Compound, Space group, Case, Functional, Remark, Result
non-crystalline HfO2 with 6.7 surface OH groups per square nanometer, -, "reaction O-[C3H9Si]* + Hf(NMe2)4 → O-Hf(NMe2)3* + [C3H9Si]NMe2 (Hf(NMe2)4 = tetrakis(dimethylamido)hafnium) at a full inhibitor layer of methoxytrimethylsilane (bound by SiMe3(OMe) + H* → SiC3H9* + CH4O; 2.5 per nm²), less one molecule per cell,, A = 1.19 nm² per cell", r2SCAN+rVV10, one patch of a glass that a learned potential made, Bader charge of the reacting O atom at the transition state -1.39 e; Bader charge of the reacting Si atom at the transition state 2.94 e; Bader charge of the reacting Hf atom at the transition state 2.49 e; Bader charge of the reacting N atom at the transition state -1.42 e
Al2Y, Fd-3m, "random distribution of Y on the Al sublattice, 5.9 defects per 100 lattice sites, i.e. 9% of the Al sublattice", r2SCAN on PBEsol geometries, -, density of states at the Fermi level 0.53 states/(eV atom)
"α-quartz SiO2(0001) with 9.7 geminal silanols per nm², after replacing 6.3 OH per nm² by F", -, "reaction OH(surface) + HF(g) → F(surface) + H2O(g), 1.44 nm² cell", HSE06//r2SCAN+rVV10, not checked against measurements, mean reaction energy (from zero up to this coverage) -0.22 eV; mean reaction energy (from 3.5 per nm² up to this coverage) -0.24 eV
F interstitial in low-density amorphous InGaZnO4 (5.53 g/cm³), -, "site where it relaxes to a fluoride ion in charge state -1, F coordinated to two Zn atoms at 1.95 and 2.08 Å, EF at the CBM, relative to ½F2", HSE06 (relaxed in HSE06), a learned potential made the glass; not checked against measurements; one site in one model; the glass itself moved as HSE06 relaxed it, formation energy (charge -1) -3.17 eV
Si (silicon), Fd-3m, "Tl substituting for Si at the (111) coherent twin boundary, -1 charge state, referenced to the corresponding site in the bulk", r2SCAN (VASP), not checked against measurements, "site energy (1.2 Å from the fault's middle, in hexagonal stacking) -0.089 eV; site energy (2.0 Å from the fault's middle, in cubic stacking) -0.029 eV; site energy (4.3 Å from the fault's middle, in cubic stacking) 0.004 eV; site energy (5.1 Å from the fault's middle, in cubic stacking) 0.005 eV; site energy (7.5 Å from the fault's middle, in cubic stacking) -0.001 eV"
CH2C(CH)C(CH2)CH2_ads → CH2C(C)C(CH2)CH2_ads + H_ads on aluminum-terminated RuAl(100), -, -, r2SCAN+rVV10//rev-vdW-DF2, not checked against measurements, reaction energy (each species adsorbed separately) 0.62 eV
β-silicon nitride, -, "Ti-on-Si substitution next to a N-site vacancy (TiSi–VN), charge -2, spin 1/2, on the N site with 3 Si at a mean 1.74 Å, about Cs symmetry, nucleus: N with 2 Si at 1.67 Å and 1 Ti at 2.01 Å, 2.01 Å from the atom with the most spin, mean of 2 alike", r2SCAN on HSE06 geometries, -, quadrupole coupling eQVzz/h of ¹⁴N 1.27 MHz; net spin on the atom (in its Voronoi cell) 0.008 electrons
gaseous InMe3(PH3), -, name: trimethyl(phosphine)indium, B2GP-PLYP-D3(BJ)//ωB97X-D3(BJ), not checked against measurements, vertical ionization energy 8.47 eV; adiabatic ionization energy 7.49 eV; adiabatic electron affinity (the anion is in loosely held pieces) -0.05 eV; anion vertical detachment energy (the anion is in loosely held pieces) 0.98 eV
"In-Ga-Zn oxide (amorphous, 1:3:2 metal atomic ratio)", -, "O atom (bonded to 2 Ga and 1 Zn; 3.22 Å from the defect) at an O vacancy (charge +2; the missing O was bonded to 1 In and 2 Ga; nearest metals Ga at 2.3 Å, In at 2.3 Å, Ga at 2.8 Å, Ga at 3.2 Å and Ga at 3.2 Å)", LAK on r2SCAN geometries, "such values missed their lab check; a learned potential made the glass; the sign means little, as η is near 1", quadrupole coupling C_Q of ¹⁷O 3.64 MHz
Ge (germanium), Fd-3m, "hexagonal stacking band of 4 layers on (111), upper and lower faces combined", HSE06 on r2SCAN geometries, not checked against measurements, fault energy 144 mJ/m²
gaseous TiCp(NMe2)3, -, -, PBE0-D3(BJ), -, dipole moment 0.30 D; HOMO energy -5.57 eV; calculated HOMO-LUMO gap 4.82 eV; zero-point energy 867.5 kJ/mol; standard entropy at 298 K 587 J/(mol K); harmonic wavenumber of the strongest infrared band 2966 cm-1
the intermediate in the aqueous cleavage of the Si-H bond of Si(GeH3)2(OH)-H (a cluster model of SiGe) by HF, -, "3 further explicit waters, etchant at 1 mol/L, associative path; at this point: adduct", B3LYP-D4/C-PCM, -, Si-H distance (bond to the leaving group) 1.490 Å; Si-F distance (new bond) 1.828 Å; angle between the new bond and the bond to the leaving group 89 degrees
the reaction PH3* → PH2* + H* on Al-terminated θ-CuAl2(001), -, -, r2SCAN+rVV10//rev-vdW-DF2, not checked against measurements, reaction energy (each species adsorbed separately) -0.42 eV
bare W(110), -, "reaction Hf(NMe2)4 → C8H23HfN4* + H* (by C-H scission; Hf(NMe2)4 = tetrakis(dimethylamido)hafnium) at a full inhibitor layer of CF3COOH (bound by CF3COOH → C2OF3* + O* + ½ H2; 3.4 per nm²), 1.48 nm² cell", rev-vdW-DF2//r2SCAN+rVV10, "not checked against measurements; a product has no bond to the surface, and might desorb", reaction energy (from the separated reactants to the adsorbed products) -1.68 eV
"CH2CCHCCH2_ad → CH2CCHCCH_ad + H_ad on PtSi (011) (Si-terminated, axes b < a < c)", -, -, RPBE//rev-vdW-DF2, -, activation barrier from the adsorbed reactant 1.50 eV
CHC(CF3)O* on Ru(0001), -, -, rev-vdW-DF2, this method missed its lab check, "formation energy (against CH4(g), H2O(g), HF(g) and H2(g)) 4.22 eV"
the reaction Ti(N(CH3)2)2(Cp)* → Ti(N(CH3)2)2* + (Cp)* on Al-terminated Al3Ti(110), -, -, RPBE//rev-vdW-DF2, the saddle has no imaginary mode on a rigid slab; a much lower path may exist; DFT didn't follow the whole path, activation barrier from the adsorbed reactant 1.59 eV
Nd-doped wurtzite GaN with Nd on 8.33% of cation sites, -, "zero stress, single Ga44Nd4N48 SQS, lowest-energy unconstrained switching path found, 48 f.u. reversed", LDA, not checked against measurements, switching barrier 95.3 meV per formula unit
wurtzite cadmium sulphide, P6_3mc, Si interstitial (Si_i), DD-RSH-CAM, a lower state may be missing; this method missed its lab check, transition level above valence band (+2/0) 2.32 eV; transition level below conduction band (+2/0) 0.49 eV
gas-phase protolysis Si(CH3)3(N(CH3)2) + N2H4 → Si(CH3)2(N(CH3)2)(NHNH2) + CH4, -, -, ωB97M-V//ωB97X-D3(BJ), this method missed its lab check on activation energies, "activation enthalpy at 298 K (from separated reactants, singlet path) 187.5 kJ/mol"
aqueous wet-etch step in which water breaks the Ge-H bond of the germanium model cluster GeH(GeH3)2-H, -, "2 additional explicit water molecules, pure water, direct pathway without an adduct", ωB97M-V/C-PCM//B3LYP-D4, this method missed its lab check, "Gibbs energy of the reactant complex relative to the separated reactants (25 °C) 34.9 kJ/mol; Gibbs energy of the transition state relative to the separated reactants (Ge-O forms, Ge-H breaks and H transfer, 25 °C) 262.2 kJ/mol; Gibbs energy of the product complex relative to the separated reactants (25 °C) 42.1 kJ/mol"
Mg2Ru5B4, Pbam, "r2SCAN structure, axes c < a < b", r2SCAN + spin-orbit coupling + Boltzmann transport with a constant mean free path, the same calculation in r2SCAN missed its lab check; a component's sign depends on the scattering that is assumed; so anisotropic that a polycrystal's value can lie far from the mean, ordinary weak-field Hall coefficient at 295 K (negative if electron-like) (field along a) 3.05 ×10⁻¹⁰ m³/C; ordinary weak-field Hall coefficient at 295 K (negative if electron-like) (field along b) 4.59 ×10⁻¹⁰ m³/C; ordinary weak-field Hall coefficient at 295 K (negative if electron-like) (field along c) -2.08 ×10⁻¹⁰ m³/C; ordinary weak-field Hall coefficient at 295 K (negative if electron-like) (averaged over directions) 1.85 ×10⁻¹⁰ m³/C
layer of SiH adsorbed on the scandium/silicon-terminated (010) facet of ScSi (indexed with c < a < b), -, in-plane cell area 1.16 nm², rev-vdW-DF2, -, work function (0.9 per nm²) 3.40 eV; mean Bader charge per adsorbate (0.9 per nm²) -0.91 e; work function (3.4 per nm²) 4.45 eV; mean Bader charge per adsorbate (3.4 per nm²) -0.74 e; work function (4.3 per nm²) 4.48 eV; mean Bader charge per adsorbate (4.3 per nm²) -0.63 e
HF-induced splitting of Si(NH2)3-N(CH3)SiH3 (SiCN model cluster) at its Si–N bond with H3O⁺ as co-reactant under aqueous conditions, -, "microsolvated by 3 additional H2O, c(preassociated etchant) = 1 mol/L, associative path", ωB97M-V/C-PCM//B3LYP-D4, "this method missed its lab check; probably overstates the barrier, as another protonated group would leave first; a lower path may exist; ωB97M-V's Si-N barriers are far below those from measured etch rates", "Gibbs energy barrier at 25 °C (largest rise from the reactants or any minimum reached first) 47.1 kJ/mol; log10 of the Eyring rate per bond in s⁻¹ (25 °C, 1 mol/L of preassociated etchant) 4.5"
gas-phase protolysis MoH2Cp2 + N2H4 → MoH(NH2NH)Cp2 + H2, -, -, transition-state theory with Eckart tunneling on r2SCAN-D4//ωB97X-D3(BJ), the same calculation in ωB97M-V missed its lab check on rates; one step's saddle wasn't found in DFT, "log10 of the rate constant in cm³ molecule⁻¹ s⁻¹ (100 °C, high-pressure limit) -49.1; log10 of the rate constant in cm³ molecule⁻¹ s⁻¹ (200 °C, high-pressure limit) -41.8; log10 of the rate constant in cm³ molecule⁻¹ s⁻¹ (300 °C, high-pressure limit) -36.9; log10 of the rate constant in cm³ molecule⁻¹ s⁻¹ (400 °C, high-pressure limit) -33.5"
reaction Rh(C2H4)(acac)* → Rh(acac)* + C2H4* on Rh(111), -, acac: acetylacetonate, rev-vdW-DF2, the saddle has no imaginary mode on a rigid slab, Rh-C distance in the transition state (breaking bond) 2.89 Å; net Bader charge on the adsorbate in the transition state -0.08 e; zero-point correction to the forward barrier -0.03 eV
gaseous SeO2(OH)2, -, name: dihydroxodioxoselenium, ωB97X-D3(BJ), -, shortest Se-O distance (center to ligand) 1.584 Å; longest Se-O distance (center to ligand) 1.730 Å; smallest O-Se-O angle 101 degrees; largest O-Se-O angle 125 degrees
Ca-doped polar orthorhombic HfO2 (Pca2₁) with Ca on 3.12% of cation sites and charge-compensating vacancies on 1.56% of O sites, -, "biaxially strained (0%) (111) film, single Hf31CaO63 SQS, coherent polarization reversal by exchange of the polar and nonpolar spacer layers", r2SCAN+rVV10, -, mean travel of the anions relative to the cations 0.545 Å; effective charge of an anion over its travel -1.95 e
substitutional N on the O site in amorphous In-Ga-O (In:Ga = 2:1), -, "O site originally coordinated by four In atoms at 2.12, 2.15, 2.24 and 2.26 Å", r²SCAN, "a learned potential made the glass; not checked against measurements, and a related check on crystals missed; a single hole may be bound too weakly; one site in one model", effective correlation energy U -0.07 eV
CaPtGe, Pnma, "at the r2SCAN equilibrium geometry, lattice constants ordered b < a < c", r²SCAN, -, ballistic conductance per area (across the (111) plane) 0.458 ×10¹⁵ S/m²
gas-phase InH3(NH3) fragmentation yielding InH3 and NH3, -, -, ωB97M-V//ωB97X-D3(BJ), not checked against measurements, bond dissociation energy at 0 K 0.71 eV
gaseous MoO2Cl(NEt2), -, name: chloro(diethylamido)dioxomolybdenum, ωB97X-D3(BJ), -, Mo-O distance (center to ligand) 1.675 Å; Mo-Cl distance 2.281 Å; Mo-N distance 1.888 Å; Cl-Mo-N angle 108 degrees; smallest Cl-Mo-O angle 110 degrees; largest Cl-Mo-O angle 111 degrees